DFT results

a Ge vacancy near the interface of SiO2 on relaxed Si0.25Ge0.75(001), 2.1 Å into the Si0.25Ge0.75 from interface 2, at a site bonded to 2 Ge + 2 Si
functional: TASK
remark: one site in one model; the carrier is trapped on other atoms nearby; not converged with the cell's size; the same calculation in HSE06 missed its lab check
thermodynamic charge-state transition energy (0/-1) from the valence band top of Si0.25Ge0.75: 0.00 eV
thermodynamic charge-state transition energy (-1/-2) from the valence band top of Si0.25Ge0.75: 0.51 eV